According to PBEsol+DMFT at 600 K with a fixed double counting, Y<sub>3</sub>CoAl<sub>3</sub> (space group No. 12) has a magnetic ions' share of the states at the poorer edge of the gap by DMFT, taken as 0 if there is no gap or a wide band sets it of 0.00 %.